{"formula": "ZrO2", "sg": "Pca21", "case": "interstitial Ar", "xc": "G0W0@r²SCAN + r²SCAN relaxation energies", "remark": "the carriers may be the host's own; a lower state may be missing; the host's gap may be too narrow; the carriers probably lie mostly on the host's atoms; the guest may have taken a host atom's site; not converged with the cell's size; not checked against measurements", "(+2/0) thermodynamic transition level above the valence band edge [eV]": 1.69}
{"formula": "the aqueous cleavage of the Al-O bond of Al(OH)2(H2O)-OAl(OH)2(H2O) (a cluster model of Al2O3) by OH⁻", "case": "3 further explicit waters, etchant at 1 mol/L, hydrolysis", "xc": "ωB97M-V/SMD//B3LYP-D4", "remark": "this method missed its lab check; the metal has fewer neighbors than in many solids, so may react far more easily than its film; the metal may hold too few waters; ωB97M-V's barriers on metals are below measured ones; forms with a further bridge, which can be much lower, were left out", "Gibbs energy of activation at 25 °C taken as the largest increase from the reactants or any preceding minimum [kJ/mol]": 28.9, "log10 of the Eyring rate constant per bond (s⁻¹) at 25 °C and 1 M etchant": 7.7}
{"formula": "isolated neutral Al–Ga atom pair", "case": "lowest-energy electronic solution found, classical scattering integral over the repulsive part of the pair potential, energy as ECM", "xc": "scalar-relativistic r²SCAN", "remark": "not checked against measurements", "momentum transfer cross-section σmt at a collision energy of 100 eV [Å²]": 3.02, "momentum transfer cross-section σmt at a collision energy of 300 eV [Å²]": 1.78, "momentum transfer cross-section σmt at a collision energy of 1000 eV [Å²]": 0.883, "momentum transfer cross-section σmt at a collision energy of 3000 eV [Å²]": 0.407}
{"formula": "low quartz (silica)", "case": "substitutional P impurity at the O site, overall spin moment 0 μB when the defect charge is +3, 1 μB when it is +2", "xc": "HISS", "remark": "it has rearranged away from the named sites; one charge is never the lowest (negative U); a lower electronic state was found; an unsure charge correction; such values missed their lab check", "vertical emission energy for recombination of a conduction band electron with the defect in charge state +3 [eV]": 4.27, "Franck-Condon photoionization energy for hole release from charge +3 [eV]": 4.70}
{"formula": "cleavage of the ReO–NH2 bond in gas-phase ReO(NH2)", "xc": "CCSD(T)//ωB97X-D3(BJ)", "remark": "not checked against measurements; some of this molecule's thresholds have a large triples correction; a ground state's spin is unsure; lacks the spin-orbit correction", "dissociation energy at 0 K [eV]": 4.11}
{"formula": "O2 adsorbed on bare W(110)", "case": "coverage 0.88 per nm², reacted: split into 2 × O (on W), 1 O-O bond opened", "xc": "r²SCAN+rVV10", "remark": "this method missed its lab check; other products may be lower", "reactive adsorption energy from the gas (negative if exothermic) [eV]": -8.95}
{"formula": "a-InZnO (In:Zn = 5:1)", "case": "11 non-hydroxyl O atoms (those within 4 Å of the defect) at interstitial H (charge -1; as a hydroxyl; nearest metals In at 2.6 Å, In at 2.7 Å, In at 2.8 Å, In at 2.9 Å and In at 2.9 Å)", "xc": "DFT (r2SCAN)", "remark": "not checked against measurements; a learned potential made the glass; it may ionize in a larger cell; metals trap two of the electrons, and in HSE06 such forms are almost never as stable as charge +1; includes a lasting rearrangement of the glass; without the cell's charged background, about 0.2 eV higher per unit of positive charge", "average initial-state O 1s core-level binding energy shift relative to the same atoms in the defect-free structure [eV]": -0.06}
{"formula": "gaseous In(tBu)2", "case": "name: bis(tert-butyl)indium", "xc": "r²SCAN-D4//ωB97X-D3(BJ)", "remark": "not checked against measurements", "first vertical ionization energy [eV]": 6.20, "adiabatic IE [eV]": 5.54, "vertical electron affinity EA_v [eV]": 0.90, "adiabatic electron affinity (EA_a) [eV]": 1.34, "negative-ion vertical detachment energy [eV]": 1.52}
{"formula": "trigonal AuMg3", "sg": "No. 165", "case": "DFT-r2SCAN optimised crystal structure", "xc": "LAK", "Fermi velocity averaged over the Fermi surface [×10⁵ m/s]": 9.89}
{"formula": "free-standing (001) slab of polar orthorhombic (Pca21) HfO2 with 6 cation layers", "case": "polar axis [001], (1×2) surface cell of 52 Å² with 2 × (OH⁻ adsorbed on the P+ surface, H⁺ on the P− surface) and 1 Mg_Hf + 1 V_O, dopants at the slab center", "xc": "PBEsol on r²SCAN+rVV10 geometries", "remark": "not checked against measurements; the doped film is only metastable", "solution energy (taking up rock-salt MgO and giving off monoclinic HfO2) [eV per Mg]": 0.750}
{"formula": "Sr/F co-substituted rutile TiO2 (1 Ti-site Sr and 2 O-site F per 16 f.u.)", "case": "most stable of the configurations considered, sp. gr. P1, a ≤ b (ideal rutile axes), single domain at 0 K, cell fixed at its stress-free shape and volume", "xc": "DFT (LDA)", "remark": "the same calculation in r2SCAN+rVV10 missed its lab check; the rutile cell can't hold a distortion that may lower it; the cell is polar, so this may be a frozen ferroelectric's response; undoped rutile TiO2 comes out much too soft", "min. principal dielectric constant (static)": 86.9, "intermediate principal value of the static permittivity tensor": 271, "maximum principal static relative permittivity": 321}
{"formula": "cubic indium arsenide (InAs)", "sg": "No. 216", "case": "coherent twin interface on the (111) plane, rotation twin, stretched equally by 2% along both in-plane directions", "xc": "HSE06 on r²SCAN geometries", "remark": "not checked against measurements; the cell has little or no gap", "planar fault energy [mJ/m²]": 16.1}
{"formula": "gaseous Zn(CF3)2", "case": "name: bis(trifluoromethyl)zinc", "xc": "PBE0-D3(BJ)//ωB97X-D3(BJ)", "first vertical ionization energy [eV]": 10.91}
{"formula": "an isolated pair of neutral V and Nb atoms", "case": "lowest electronic state found, the interaction energy over the bare nuclei's repulsion", "xc": "scalar-relativistic r²SCAN", "remark": "not checked against measurements", "screening function at an interatomic distance of 0.25 Å": 0.180, "screening function at an interatomic distance of 0.3 Å": 0.143, "screening function at an interatomic distance of 0.35 Å": 0.112, "screening function at an interatomic distance of 0.4 Å": 0.0886, "screening function at an interatomic distance of 0.45 Å": 0.0716, "screening function at an interatomic distance of 0.5 Å": 0.0584}
{"formula": "amorphous Si3N4 film surface with NH2 and NH site densities of 4.3 and 4.3 nm⁻², respectively", "case": "Si2Cl6 adsorbed, 1.16 nm² supercell", "xc": "HSE06-D3(BJ)//r²SCAN+rVV10", "remark": "not checked against measurements; includes a surface proton's move; one patch of a glass that a learned potential made; the slab has a lower form", "molecular E_ads, negative for exothermic adsorption [eV]": -1.56}
{"formula": "Si(100)-(2×1), with one H on each dimer atom", "case": "ordered monolayer of the alkene C13H24 (Si-H* + R-CH=CH2 → Si-CH2CH2R*, R = undec-10-enyl), 3.38 molecules per nm², 2 per cell", "xc": "optB88-vdW on rev-vdW-DF2 geometries", "remark": "not checked against measurements", "monolayer formation energy per molecule from the uncoated substrate and the vapor (negative values favorable) [eV]": -2.64}
{"formula": "4H-silicon carbide", "case": "substitutional As impurity at the Si site next to a substitutional Mg impurity at the Si site, 4H polytype, charge +1, Cs symmetry, local vibrational mode: the highest of 4, mostly of atoms other than the defect's Mg, in a phonon gap", "xc": "PBEsol at r²SCAN's lattice", "remark": "its lab check passed, but had no case like this", "ν_harm [1/cm]": 675}
{"formula": "elementary step Rh(CH2CHCH2)3* + * → Rh(CH2CHCH2)2(CH2CHCH)* + H* on Rh(211)", "xc": "harmonic transition-state theory on optB88-vdW//rev-vdW-DF2", "remark": "the same calculation in rev-vdW-DF2 missed its lab check on barriers; it probably has a faster way to split", "decadic logarithm of the forward rate coefficient in s⁻¹ at 200 °C": 8.2, "decadic logarithm of the forward rate coefficient in s⁻¹ at 300 °C": 9.0, "decadic logarithm of the forward rate coefficient in s⁻¹ at 400 °C": 9.6, "log10(k_rev/s⁻¹) at 300 °C, per site at unit coverages": 4.1, "log10 of the reactive sticking coefficient at 300 °C": 0.0}
{"formula": "dissociation of adsorbed TiNCl2 into adsorbed TiNCl and Cl on the N/Ti-terminated TiN(100) surface", "xc": "rev-vdW-DF2", "titanium-chlorine distance in the activated complex (bond being broken) [Å]": 3.98, "ν‡ (magnitude of the imaginary frequency, fixed slab) [1/cm]": 53, "net Bader charge of the adsorbate at the transition state [e]": -0.95, "change in forward activation energy on including zero-point energy [eV]": -0.02}
{"formula": "non-crystalline InGaZnO4", "case": "O atom (bonded to 1 Ga and 2 Zn at 1.86 to 2.06 Å), quenched sample no. 4, free of defects", "xc": "DFT (r2SCAN)", "remark": "such values missed their lab check; a learned potential made the glass", "C_Q (e²qQ/h) of ¹⁷O [MHz]": 3.31, "quadrupole asymmetry parameter η": 0.88}
{"formula": "bare Au(111)", "case": "ordered monolayer of the carboxylic acid C13H26O2 (R-COOH → RCOO* + ½ H2, R = dodecyl), 5.49 molecules per nm², 2 per cell", "xc": "rev-vdW-DF2", "remark": "this kind of calculation missed its lab check; such tilts were far too large; without the herringbone reconstruction", "average angle between the molecular tails and the surface normal [degrees]": 29}
{"formula": "Ni(111) with adsorbed CH3C(CH)(CH3)NH2", "xc": "rev-vdW-DF2", "remark": "this method missed its lab check", "energy of formation from CH4(g), NH3(g) and H2(g) [eV]": 2.31}
{"formula": "a-InGaO (In:Ga = 1:1)", "case": "O atom (bonded to 3 In and 1 Ga; to 2 In and 1 Ga without the defect; 3.31 Å from the defect) at an O vacancy (charge 0; the missing O was bonded to 2 In and 1 Ga; nearest metals Ga at 1.5 Å, In at 1.7 Å, In at 2.7 Å, Ga at 3.1 Å and Ga at 3.2 Å)", "xc": "LAK on r²SCAN geometries", "remark": "such values missed their lab check; a learned potential made the glass", "C_Q (e²qQ/h) of ¹⁷O [MHz]": 3.95}
{"formula": "gaseous V(O)Me", "case": "name: methyloxovanadium", "xc": "ωB97X-D3(BJ)", "interatomic distance d(V-O) [Å]": 1.572, "interatomic distance d(V-C) [Å]": 2.102, "angle subtended at V by C and O [degrees]": 123}